DFT results

r²SCAN run on LaYAg3Zn in Cm, -1% biaxial strain in the (100) plane finished: mean density of states in a window of roughly ±0.2 eV centred on E_F = 0.632 states/eV per atom, strain energy per atom = 1.020 meV/atom, mean biaxial stress (tension positive) = -0.757 GPa
TM run on trigonal Co₈GaNb₂Ni in P3m1 finished: magnetization M = 0.59 Bohr magnetons per atom
r²SCAN run on tetragonal B₄CrNb₄Os in P4/m finished: formation energy per atom = -0.66 eV atom⁻¹
WC run on monoclinic Al₃GaO₈Tl in Cm (remark: doubtful: the average over energy may be far from the value at the Fermi level itself, and can even change the other way) finished: mean density of states in a window of roughly ±0.4 eV centred on E_F = 0.434 states/eV per atom